At the GGA-PBEsol level, tetragonal Pd2CdZn (space group #123) shows a ρ(300 K) for 8 nm × 8 nm wire of 14.1 uOhm cm.